First-principles data

crystal, space group, method, lattice parameter a [Å], unit-cell parameter b [Å], unit-cell parameter c [Å]
Pt2ZnCoO4, P2/m, DFT (PBEsol), 5.038, 2.817, 6.239